Crystal & Space group & Functional & V/N [Å3/atom] \\
\hline
Bi6Ti3TeO18 & P1 & DFT-r2SCAN & 13.1 \\